Calculated properties

formula; case; functional; remark; net spin magnetic moment in charge state +1 [μ_B]; minimum bond length at the S atom (S–Zn bond), charge state +1 [Å]; IAO charge on the sulfur atom (q = +1) [e]; maximum on-site spin moment from Hirshfeld partitioning, on S, charge state +1 [μ_B]
O vacancy with added S near the amorphous HfO2/amorphous InGaZn4O7 interface; d_int = 0.2 Å (in a-HfO2, from interface #1); HSE06; one site in one model; 1; 2.338; -0.36; 0.64